Computed values

Calculations on Sr3Ti2SnO9 (strontium titanium tin oxide) (P4/mmm) (+2.4% axial strain in the [100] direction) with DFT (PBE) yield an elastic strain energy of 5.156 meV per atom and a uniaxial normal stress (compression negative) of 5.402 GPa. Calculations on Sr2TiCoO6 (strontium titanium cobalt oxide) (P4/mmm) (+3% axial strain in the [001] direction) with CHGNet 0.3.0 (machine-learned potential) yield an elastic strain energy of 3.698 meV per atom and a uniaxial normal stress (compression negative) of 3.662 GPa. Calculations on HfNi2Si2 (hafnium nickel silicide) (I4/mmm) (biaxially strained by +2% in the (001) plane, cell otherwise fixed) with PET-OMAD-S (machine-learned potential) yield an elastic strain energy of 11.15 meV per atom and a mean biaxial stress (tension positive) of 6.437 GPa. Calculations on intermetallic Fe7Co (P2/m) ((100) in-plane biaxial strain of +1.6%) with MEAM (force field) yield an elastic strain energy of 7.036 meV per atom and a mean biaxial stress (tension positive) of 5.864 GPa. Calculations on ZrSiS (zirconium silicon sulfide) (P4/nmm) ((001) in-plane biaxial strain of -1.2%) with DFT (PBE) yield an elastic strain energy of 4.431 meV per atom and a mean biaxial stress (tension positive) of -3.486 GPa. With DFT (r2SCAN), we obtain for PbTeO3 (P21/m) (-2% uniaxial strain along [010]) an elastic strain energy of 1.744 meV per atom and a uniaxial normal stress (compression negative) of -1.498 GPa. With PET-MAD-S 1.6 (machine-learned potential), we obtain for SnSi3 (tin silicide) (Pmn21) (strained +3.6% in shear between [010] and [100]) an elastic strain energy of 2.872 meV per atom and a shearing stress of 1.116 GPa. Calculations on Pd2GeSi (Pmc21) (+2% axial strain in the [001] direction) with MACE-MPA-0 (machine-learned potential) yield an elastic strain energy of 2.509 meV per atom and a uniaxial normal stress (compression negative) of 2.541 GPa. With GFN1-xTB (tight binding), we obtain for Ga2InP3 (P3m1) (-2.25% biaxial strain in the (0001) plane) an elastic strain energy of 11.07 meV per atom and a mean biaxial stress (tension positive) of -3.486 GPa. Calculations on GeSiO4 (Cmmm) (+3.38% shear strain between [001] and [100]) with PBE+D3(BJ) yield an elastic strain energy of 6.372 meV per atom and a shearing stress of 6.870 GPa. With PET-OMAD-S (machine-learned potential), we obtain for HfTi3O8 (hafnium titanium oxide) (Pm) ((001) in-plane biaxial strain of +2%) an elastic strain energy of 2.508 meV per atom and a mean biaxial stress (tension positive) of 1.287 GPa. With PET-OMat-S (machine-learned potential), we obtain for CoNi4Si10 (cobalt nickel silicide) (I4/m) (strained +4.5% in shear between [001] and [100]) an elastic strain energy of 5.068 meV per atom and a shearing stress of 2.719 GPa. Calculations on pyrite-type RuS2 (Pa-3) (-4.5% uniaxial strain along [111], other dimensions held) with PET-OMAD-S (machine-learned potential) yield an elastic strain energy of 29.74 meV per atom and a uniaxial normal stress (compression negative) of -15.26 GPa. Calculations on intermetallic Ag3CuIn8 (C222) (-1.6% axial strain in the [100] direction) with PET-OMat-S (machine-learned potential) (remark: doubtful: it relaxed to a cell whose proportions differ from the given one's by over 8%) yield an elastic strain energy of 0.503 meV per atom and a uniaxial normal stress (compression negative) of -0.376 GPa. With PBE+D3(BJ), we obtain for Hf2Zr2S3Se5 (P3m1) (+1% biaxial strain in the (0001) plane) an elastic strain energy of 2.009 meV per atom and a mean biaxial stress (tension positive) of 1.419 GPa. With Stillinger-Weber (force field), we obtain for a sheet of WS2 (+1.5% biaxial strain in its plane) an elastic strain energy of 5.885 meV per atom and a mean in-plane stress (σxx + σyy)/2 (negative in compression) of 2.170 N/m. With DFT (r2SCAN), we obtain for Sr2PdO3 (strontium palladium oxide) (Immm) ((100) in-plane biaxial strain of +0.75%) an elastic strain energy of 1.435 meV per atom and a mean biaxial stress (tension positive) of 2.223 GPa. Calculations on TiSi2O6 (C222) ((100) in-plane biaxial strain of -2.25%) with DFT (PBEsol) (remark: doubtful) yield an elastic strain energy of 7.969 meV per atom. Calculations on Ga2Al2GeO8 (Cm) ((001) in-plane biaxial strain of +0.8%) with DFT (PBE) yield an elastic strain energy of 1.251 meV per atom and a mean biaxial stress (tension positive) of 2.618 GPa. Calculations on Sr6Ru2ZnO12 (strontium ruthenium zinc oxide) (C2/m) ((001) in-plane biaxial strain of +1.5%) with DFT (PBE) yield an elastic strain energy of 3.291 meV per atom and a mean biaxial stress (tension positive) of 2.597 GPa. Calculations on NaCl-type strontium sulfide (biaxially strained by +3.6% in the (110) plane, cell otherwise fixed) with DFT (PBEsol) yield an elastic strain energy of 23.52 meV per atom and a mean biaxial stress (tension positive) of 3.914 GPa. Calculations on GeSiN2O (Cm) ((100) in-plane biaxial strain of -1.5%) with PET-MAD-S 1.6 (machine-learned potential) yield an elastic strain energy of 5.653 meV per atom and a mean biaxial stress (tension positive) of -4.763 GPa. With PBE+D4, we obtain for HgZnTe2 (P-4m2) (-2.25% uniaxial strain along [110]) an elastic strain energy of 1.332 meV per atom and a uniaxial normal stress (compression negative) of -0.573 GPa. Calculations on intermetallic MnCrGa2 (Fm-3m) (strained +0.75% in shear between [110] and [001]) with MACE-MPA-0 (machine-learned potential) yield an elastic strain energy of 0.162 meV per atom and a shearing stress of 0.485 GPa.